Calculated properties

With r2SCAN meta-GGA, we obtain for TiRh4 (I4/m) an incompressibility of 253 GPa. With r²SCAN+rVV10, we obtain for Ag2CdSnSe2S2 (Pc) an incompressibility of 54 GPa. Calculations on alpha-WO3 (P4/nmm) with r²SCAN+rVV10 yield an incompressibility of 176 GPa. In experiments on WO3 (P21/c), the bulk modulus is 27 GPa. Calculations on Sr23Ca8MoO32 (P4/mmm) with r2SCAN meta-GGA yield an incompressibility of 98 GPa. Calculations on La3Pd2Tl3 (P-62m) with r²SCAN+rVV10 yield an incompressibility of 68 GPa. With r2SCAN meta-GGA, we obtain for Ru5ZnSi4 (R-3m) an incompressibility of 264 GPa. Calculations on IrZnIn (Pmmm) with r2SCAN meta-GGA yield an incompressibility of 134 GPa. With r2SCAN meta-GGA, we obtain for HfPt5Al (P4/mmm) an incompressibility of 216 GPa. Calculations on TaCo2B2 (C2/m) with r2SCAN meta-GGA yield an incompressibility of 279 GPa. Calculations on Sr5Al9 (R-3m) with r2SCAN meta-GGA yield an incompressibility of 46 GPa. With r²SCAN+rVV10, we obtain for WGeAs (C2/m) an incompressibility of 169 GPa. Calculations on ScHf4N5 (I4/m) with r2SCAN meta-GGA yield an incompressibility of 270 GPa.